Computed values

According to optB86b-vdW, an antiparallel bilayer of ZrSe2 sliding from AbC AcB to AbC BaC stacking (at +4% biaxial strain, sites lettered from the bottom, anions in capitals) (remark: the same calculation in r2SCAN+rVV10 missed its lab check; sensitive to the choice of valence shells) has a width of a shear domain wall (Frenkel-Kontorova model) of 4.16 nm.
According to r²SCAN+rVV10//rev-vdW-DF2, the reaction RuCp2* → Ru(Cp)* + (Cp)* on Ru(0001) precovered with 10.1 H per nm² (1.59 nm² cell) (remark: the same calculation in rev-vdW-DF2 missed its lab check on clean surfaces' barriers; the search may have missed a lower arrangement of the layer; DFT didn't follow the whole path; the clean surface's value is doubtful) has an energy of the transition state less that on the clean surface, both relative to the gas of 0.41 eV.
At the rev-vdW-DF2 level, an ordered monolayer of the sulfonic acid C6H6O3S (R-SO3H → RSO3* + H*, R = phenyl, H* on a surface anion) on pristine (-111) facet of monoclinic-phase HfO2 (4.58 molecules per nm², 2 per cell) (remark: this kind of calculation missed its lab check) shows a monolayer thickness (from the uncoated surface's top atom to the molecules', not counting H) of 6.1 Å.
At the HSE06 level, H_i near the interfaces of HfO2 with a SiO2 interlayer on Si(110) (1.7 Å into the amorphous SiO2 from interface 4, the lower (110) face of Si against SiO2, bonded to 1 O at charge +1, bonded to 2 Hf at charge -1) (remark: one site in one model) shows a net spin moment (charge state +1) of 0.00 μB, a length of the H atom's shortest bond, to O (charge state +1) of 0.984 Å and an intrinsic atomic orbital (IAO) charge of the H atom (charge state +1) of 0.43 e.
According to r2SCAN, a Zn atom (bonded to 4 O; 3.83 Å from the defect) at an O vacancy (charge +2; the missing O was bonded to 4 Zn; nearest metals Zn at 2.1 Å, Zn at 2.5 Å, Zn at 2.6 Å, Zn at 2.7 Å and Zn at 3.7 Å) in In-Zn-O in the amorphous phase (In:Zn at. ratio 1:5) (remark: not checked against measurements; a learned potential made the glass; includes a lasting rearrangement of the glass; without the cell's charged background, about 0.2 eV higher per unit of positive charge; with the core hole its sign may differ) has an initial-state Zn 1s binding-energy shift (relative to its element's mean in the defect-free film) of 0.27 eV and an initial-state Zn 1s binding-energy shift (relative to the same atom without the defect) of 0.20 eV.
At the ωB97M-V/SMD//B3LYP-D4 level, Si(OH)F2-H oxidation at the Si-H bond (oxidant: H2O2, solvent: water) (3 further explicit waters, etchant at 1 mol/L, multistep oxidation) (remark: this method missed its lab check) shows an electronic energy of the reactant complex relative to the separated reactants of -32.4 kJ/mol, an electronic energy of the first transition state relative to the separated reactants (Si-O forms and H transfer) of -14.5 kJ/mol, an electronic energy of the intermediate relative to the separated reactants (adduct) of -17.3 kJ/mol, an electronic energy of the second transition state relative to the separated reactants (H-O forms, Si-H breaks, O-O breaks and H transfer) of 38.7 kJ/mol and an electronic energy of the product complex relative to the separated reactants of -495.8 kJ/mol.
At the PBEsol ΔSCF on r²SCAN geometries level, P on N's site in wurtzite GaN (P63mc) (charge 0, atom: P with 4 Ga at 2.20 to 2.21 Å, part of the defect) (remark: such values missed their lab check, which had only other elements) shows a core-level P 2p binding-energy shift (relative to P on Ga's site at charge +2) of -5.73 eV.
At the transition-state theory on r²SCAN+rVV10 level, a single W adatom on Ta(110) with Sn in a quarter of its top layer (remark: not checked against measurements; the added element's arrangement is assumed; the prefactor is assumed, and may be tenfold off) shows a rate per path of exchange with a surface atom (25 °C) of 0.00011 s⁻¹, a rate per path of exchange with a surface atom (100 °C) of 0.25 s⁻¹, a rate per path of exchange with a surface atom (250 °C) of 1600 s⁻¹ and a rate per path of exchange with a surface atom (400 °C) of 210000 s⁻¹.
At the PBEsol level, Cd3In (Pm-3m) (remark: not checked against measurements; the lattice has imaginary phonons at 295 K in one or more functionals) shows a Fermi surface area summed over both spins of 36.6 Å⁻², a mean Fermi velocity of 15.4 ×10⁵ m/s and a density of states at the Fermi level of 0.333 states/(eV atom).
According to r2SCAN, an O atom (bonded to 2 In and 1 Ga; 3.44 Å from the defect) at interstitial H (charge -1; as H on metal; nearest metals Ga at 1.6 Å, In at 2.5 Å, In at 2.7 Å, Ga at 3.2 Å and Ga at 3.3 Å) in amorphous indium gallium zinc oxide with an atomic ratio of In:Ga:Zn = 3:2:1 (remark: such values missed their lab check; a learned potential made the glass; usually not the lowest form at this charge; includes a lasting rearrangement of the glass) has a quadrupole coupling C_Q of ¹⁷O of 5.36 MHz and a field-gradient asymmetry η of 0.42.
At the LC-ωPBE-D3(BJ)/SMD//B3LYP-D4 with no outer waters level, the aqueous conversion of [Hg(CH3N5)(OH)(H2O)2]⁺ (distorted seesaw, singlet, ligand bound by 1 ring N, protonated at ring N) to [Hg(CH3N5)(OH)]⁺ (linear, singlet, ligand bound by 1 ring N, protonated at ring N) (balanced by liquid water; ligand, in any protonation state: 5-aminotetrazolate) (remark: not checked against measurements) shows a standard Gibbs energy change at 25 °C of -13.3 kJ/mol.
At the optB88-vdW//rev-vdW-DF2 level, the reaction EtCpH* → (EtCp)* + H* on Ni-terminated δ-Ni2Si(100) (axes b < a < c) (EtCpH: 1-ethylcyclopentadiene) (remark: not checked against measurements) shows a reaction energy (each species adsorbed separately) of 0.29 eV.
According to transition-state theory on optB88-vdW//r²SCAN+rVV10, the reaction HfI4 → HfI3* + I* at a full inhibitor layer of acetylacetone (enol) (bound by Hacac → C5H7O2* + ½ H2; 2.7 per nm²) on bare W(110) slab (1.48 nm² cell, gas at 10 Pa) (remark: not checked against measurements; from a constrained structure, not a true saddle; with estimated vibrations) has a log10 of the rate constant of the reaction from the adsorbed state in s⁻¹ (250 °C) of -4.2.
According to r2SCAN, an In atom (bonded to 6 O; 3.91 Å from the defect) at interstitial H (charge -1; as a hydroxyl; nearest metals Zn at 2.4 Å, Ga at 2.5 Å, In at 2.5 Å, In at 2.8 Å and Ga at 3.2 Å) in InGaZnO4 (amorphous, low density, 5.53 g/cm³) (remark: not checked against measurements; a learned potential made the glass; metals trap two of the electrons, and in HSE06 such forms are almost never as stable as charge +1; includes a lasting rearrangement of the glass; without the cell's charged background, about 0.2 eV higher per unit of positive charge; with the core hole its sign may differ) has an initial-state In 1s binding-energy shift (relative to its element's mean in the defect-free film) of -0.15 eV and an initial-state In 1s binding-energy shift (relative to the same atom without the defect) of -0.12 eV.
At the RPBE//r²SCAN+rVV10 level, the reaction Cl(surface) + HF(g) → F(surface) + HCl(g) on Si(111) with top-site Cl termination (one Cl per top Si atom) and 7.8 F per nm² substituted for Cl (1.15 nm² cell) (remark: r2SCAN+rVV10 missed its lab check on metals) shows a mean reaction energy (from zero up to this coverage) of -0.27 eV and a mean reaction energy (from 5.2 per nm² up to this coverage) of -0.21 eV.
At the r2SCAN level, nitrogen-site carbon (C_N) in ordered Ga0.125Al0.875N (Cm) (an ordered alloy, on the 2a site with 3 Al + 1 Ga neighbours at a mean 1.91 Å) (remark: the spin is unsure) shows a unpaired electrons (charge +5) of 0.0, a unpaired electrons (charge +3) of 0.0, a unpaired electrons (charge +2) of 3, a unpaired electrons (charge +1) of 2, a unpaired electrons (charge 0) of 1 and a unpaired electrons (charge -1) of 0.0.
At the CCSD(T)//ωB97X-D3(BJ) level, the Si(OH)3 + H⁻ channel of DEA to gaseous SiH(OH)3 (remark: not checked against measurements) shows a thermochemical threshold energy at 0 K of 3.43 eV.
At the PBEsol level, randomly located silicon vacancy defects (V_Si) in NiSi (Pnma) (3.1 per 100 lattice sites, or 6% of the Si sites) (remark: a cell changed shape, which a film might not allow) shows a typical distance from Si to the nearest Si of 2.59 Å, a typical distance from Si to the nearest Ni of 2.26 Å and a typical distance from Ni to the nearest Ni of 2.64 Å.
At the r²SCAN+rVV10 on r²SCAN geometries level, an extra Ru atom in hydrogenated amorphous carbon (a-C:H) with 36% H (charge 0, mean over cells' lowest sites) (remark: not checked against measurements; the glass is a bond-switching model; the glass settled further in some cells) shows a solution energy (against bulk Ru) of 2.59 eV and a solution energy (against a free Ru atom) of -4.08 eV.
At the r²SCAN+rVV10 level, wurtzite AlN with Y on 33.3% of the cation sites ((0001) film at +1% biaxial strain, one quasi-random Al32Y16N48 cell) (remark: not checked against measurements) shows a static permittivity perpendicular to c (at fixed strain) of 10.52 and a static permittivity along c (at fixed strain) of 14.33.
According to r2SCAN, the intrinsic SF on (111) in C (Fd-3m) (with 2×10²⁰ free electrons per cm³) has an expansion normal to the fault of 0.057 Å.
According to ωB97X-D3(BJ), gaseous SnH3(SiMe3) (name: trihydrido(trimethylsilyl)tin) has a Sn-H distance (center to ligand) of 1.711 Å, a Sn-Si distance of 2.538 Å, a H-Sn-H angle of 107 degrees and a H-Sn-Si angle of 112 degrees.
According to r2SCAN, Ru at the coincidence interface of Cu(111) with Ti(0001) (substituting on the most open Cu site, one solute atom per 0.66 nm², matched at 4:3 surface cells, rotated by 30°, Ti strained by -0.6% and -0.6%) (remark: not checked against measurements; an idealized interface, with no sites tried inside the Ti) has a segregation energy from a substitutional site in bulk Cu (negative if bound) of -1.17 eV.
At the scalar-relativistic ωB97M-V level, an isolated pair of neutral Zn and Ba atoms (lowest electronic state found, relative to the separate atoms) (remark: not checked against measurements) shows an interaction energy (2.2 Å apart) of 3.301 eV, an interaction energy (2.4 Å apart) of 2.157 eV, an interaction energy (2.6 Å apart) of 1.367 eV, an interaction energy (2.8 Å apart) of 0.958 eV, an interaction energy (3 Å apart) of 0.545 eV and an interaction energy (3.25 Å apart) of 0.229 eV.
At the scalar-relativistic MP2 level, an isolated pair of neutral S and Ba atoms (lowest electronic state found, classical scattering by the repulsive part of the potential, by centre-of-mass energy) (remark: not checked against measurements) shows a momentum-transfer cross section (at 100 eV) of 4.81 Å², a momentum-transfer cross section (at 300 eV) of 2.84 Å² and a momentum-transfer cross section (at 1000 eV) of 1.38 Å².
According to B3LYP-D4/C-PCM, the first intermediate in the aqueous cleavage of the Si-N bond of Si(NH2)3-N(SiH3)2 (a cluster model of silicon nitride) by water (helped by NH4⁺) (3 further explicit waters, etchant at 1 mol/L, associative path; at this point: adduct) has a Si-N distance (bond to the leaving group) of 1.776 Å, a Si-O distance (new bond) of 1.772 Å and an angle between the new bond and the bond to the leaving group of 98 degrees.
At the optB88-vdW//r²SCAN+rVV10 level, the reaction [C5H9O2]* + HfCl4 → Cl* + [C5H9O2]HfCl3 at a full inhibitor layer of pivalic acid (bound by tBuCOOH + OH* → C5H9O2* + H2O; 2.8 per nm²), less one molecule per cell, on amorphous SiO2 with 4.1 OH/nm² (1.45 nm² cell) (remark: not checked against measurements; one patch of a glass that a learned potential made; the slab has a lower form) shows a transition-state energy (relative to the separated reactants) of 0.35 eV, an activation barrier (from the adsorbed state) of 1.59 eV, a reaction energy (from the separated reactants to the adsorbed products) of -0.41 eV and a reaction energy (from the separated reactants to the separated products) of 0.35 eV.
According to PBE0-D3(BJ)/SMD//B3LYP-D4, the aqueous cleavage of the Si-N bond of SiH-NH at a corner of the cage Si4(NH)6, whose other corners bear H (a cluster model of silicon nitride) by acid hydrolysis with H3O⁺ (3 further explicit waters, etchant at 1 mol/L, associative path) (remark: this method missed its lab check; the change with temperature is unreliable; rough, as its top isn't a saddle; ωB97M-V's Si-N barriers are far below those from measured etch rates) has a log10 of the Eyring rate per bond in s⁻¹ (80 °C, 1 mol/L of etchant) of 11.1 and a log10 of the Eyring rate per bond in s⁻¹ (160 °C, 1 mol/L of etchant) of 11.0.
According to RPBE//r²SCAN+rVV10, the reaction HF(g) → F(surface) + 1/2 H2(g) on initially bare Cu(110), after adsorbing 2.8 F per nm² (0.72 nm² cell) (remark: r2SCAN+rVV10 missed its lab check) has a mean reaction energy (from zero up to this coverage) of -0.17 eV.
According to r²SCAN+rVV10, a surface O atom (bonded to Mo of the adsorbate; 2.7 Å above the adsorbate-free surface's top heavy atom) beside the adsorbed product of the step MoO2Cl* → MoO2* + Cl* (earlier: MoO2Cl2 dissociates at its bond to Cl) on pristine wurtzite ZnO(10-10) (coverage 0.75 per nm²) (remark: the product may have lower forms) has a bond length O-Mo (to the adsorbate) of 1.68 Å.
According to r²SCAN+rVV10, ZrO2 in the polar orthorhombic Pca2_1 structure doped with Sn at 3.12% of cation sites and containing uncompensated O vacancies at 3.12% of O sites (stress-free, one quasi-random Zr31SnO62 cell) has an effective coordination number of Sn of 5.0, a mean bond length of Sn of 2.468 Å, an effective coordination number of Zr of 6.5, a mean bond length of Zr of 2.140 Å, an effective coordination number of O of 3.3 and a mean bond length of O of 2.141 Å.
At the rev-vdW-DF2 level, molybdenum adatoms on the (321) face of molybdenum (1.11 nm² cell) shows a work function (16.2 per nm²) of 4.45 eV and a mean Bader charge per adsorbate (16.2 per nm²) of -0.05 e.